a-SiO2 with F at an areal density of 4.1 × 10¹⁴ cm⁻², etch step (*O)SiF3 + COF2(g) → *OCOF + SiF4(g) (COF2 breaking the last Si-O back bond; once the site has reacted with 2 HF), four-coordinate Si site, Si-F = 1.56/1.57/1.57 Å and Si-O = 1.60 Å in the initial state, 1.60 Å bond dissociates, 1.45 nm² periodic cell by rev-vdW-DF2//r2SCAN+rVV10 (remark: not checked against measurements; one patch of a glass that a learned potential made; one site of one small amorphous model; the surface is metastable, as it has a lower form) → energy change on adsorption of the intact reactant (negative if bound) -0.31 eV, overall reaction energy (isolated reactants to isolated products) 0.14 eV, ΔE on going from isolated reactants to isolated products at the preferred site among those tested -0.41 eV, final-state energy relative to the separated reactants (products still adsorbed) -0.19 eV